DFT results

rev-vdW-DF2 predicts that a neutral Sn-on-Sr antisite (Sn<sub>Sr</sub>) in monoclinic Sr<sub>2</sub>HfSnO<sub>6</sub> in P2<sub>1</sub>/c (pure-element reservoirs, 40-atom supercell) (remark: doubtful: it includes the strain energy of another functional's geometry) has a formation energy of 4.71 eV. HSE06+D3(BJ) predicts that a neutral Sb-on-Te antisite (Sb<sub>Te</sub>) (site 5 of 9) in triclinic InSb<sub>5</sub>Te<sub>9</sub> in P1 (pure-element reservoirs, 30-atom supercell) (remark: doubtful: it includes the strain energy of another functional's geometry) has a formation energy of 1.11 eV. PET-OMat-S (machine-learned potential) predicts that a neutral vacant Cr site (Va<sub>Cr</sub>) in tetragonal CrTi<sub>3</sub>C<sub>2</sub>N<sub>2</sub> in P4mm (pure-element reservoirs, 32-atom supercell) has a formation energy of 1.67 eV. DFT-r2SCAN gives a neutral O interstitial in UB2 in P6/mmm (36-atom cell, U-rich) a formation energy of -0.50 eV. DFT-PBEsol gives a neutral vacant P site (Va<sub>P</sub>) (site 2 of 6) in trigonal In<sub>4</sub>GaAlP<sub>6</sub> in P3m1 (pure-element reservoirs, 48-atom supercell) (remark: doubtful) a formation energy of 2.26 eV. AM05 gives a neutral vacant vanadium site (Va<sub>V</sub>) in orthorhombic ZrTi<sub>2</sub>VN<sub>4</sub> in F222 (pure-element reservoirs, 32-atom supercell) (remark: doubtful: it includes the strain energy of another functional's geometry) a formation energy of 1.44 eV. DFT-r2SCAN gives a neutral Rh-on-Au antisite (site 2 of 2) in YRhAu2 in I-4m2 (32-atom cell, from the pure elements) a formation energy of 0.79 eV. DFT-HSE06 predicts that a neutral Sc interstitial in Sc2Te3 in C2/m (30-atom cell, Te-rich) (remark: doubtful: it includes the strain energy of another functional's geometry) has a formation energy of 2.75 eV. DFT-PBEsol predicts that a neutral vacant Cd site (Va<sub>Cd</sub>) (site 4 of 4) in monoclinic MgCd<sub>2</sub>S<sub>3</sub> in Cm (pure-element reservoirs, 36-atom supercell) (remark: doubtful) has a formation energy of 4.32 eV. PET-OMat-S (machine-learned potential) predicts that a neutral vacant Ni site (Va<sub>Ni</sub>) in tetragonal Sc<sub>5</sub>RuNi<sub>2</sub> in I4/mcm (pure-element reservoirs, 32-atom supercell) has a formation energy of 1.17 eV. HSE06+D3(BJ) gives a neutral Te interstitial (Te<sub>i</sub>) in monoclinic WMo<sub>3</sub>S<sub>7</sub>Te in Pm (pure-element reservoirs, 24-atom supercell) (remark: doubtful: it includes the strain energy of another functional's geometry) a formation energy of 2.12 eV. DFT-PBEsol predicts that a neutral interstitial Li atom (Li<sub>i</sub>) in cubic NaSrAs in F-43m (pure-element reservoirs, 24-atom supercell) has a formation energy of 0.68 eV.